First-principles data

Q: What does r2SCAN give for rhombohedral ScFe3Co8Ga4 [R-3m]?
A: The shear modulus of elasticity is 93 GPa and the Young's modulus E is 238 GPa.

Q: What does r2SCAN give for tetragonal ReAlGe [I4mm]?
A: The shear modulus of elasticity is 164 GPa and the Young's modulus E is 390 GPa.